DFT results

WSeTe (P-6m2)
functional: PET-OMAD-S+D3(BJ) (machine-learned potential)
energy relative to the C2/m order with 65% unlike pairs: 11.53 meV/atom